DFT results

Formula	Space group	Case	Functional	Remark	Result
MgVPd14	P4/mmm	Cu substituting for Pd (site 1 of 5), 1 in 28	GGA-PBEsol	-	electronic DOS in a window of about ±0.4 eV centered on the Fermi energy 1.160 states/eV per atom; spin polarization near the Fermi level 6.34 %; largest on-site spin moment 0.673 Bohr magnetons
M-fergusonite lutetium orthoniobate	-	As(O) (4-fold site), site fraction 1/16	SCAN+rVV10	-	total spin magnetic moment of the cell 1 Bohr magnetons; largest on-site spin moment 0.321 Bohr magnetons
CuRh2Sc4Zn	R-3m	(10-10) facet, 6.6 Å thick film	MACE-MPA-0 (machine-learned potential)	-	specific surface energy 1.38 J/m^2
Pd2AgGa	P4/mmm	(110) surface, 4.1 Å film	r²SCAN	doubtful	electronic DOS in a window of about ±0.2 eV centered on the Fermi energy 0.485 states/eV per atom
Ga2NP	Cm	-	WC	-	computed energy gap between occupied and unoccupied states 0.020 eV
BiBr6HgRb	P312	-	MACE-MPA-0+D3(BJ) (machine-learned potential)	-	arithmetic mean of the Voigt and Reuss shear moduli 4.15 GPa; polycrystalline Young's modulus (Hill) 11.33 GPa; elastic constant C11 26.89 GPa; elastic constant C12 17.88 GPa; elastic constant C13 9.18 GPa; elastic constant C33 13.84 GPa
O5PdTe2	C2/c	Nb(Te), site fraction 1/8	GGA-PBEsol	doubtful: it relaxed to a cell whose proportions differ from the given one's by over 8%	substitution energy E_sub -4.32 eV
CsMgTlTe2	C2/m	-	GGA-PBEsol	-	lowest zone-center optical phonon frequency (negative if imaginary) 23.35 cm^-1